Calculated properties

[RPA@r²SCAN] tetragonal ordered Ta0.5Nb0.5B in P4/mmm: energy of mixing from TaB and NbB in the Fm-3m structure = -17.94 meV/atom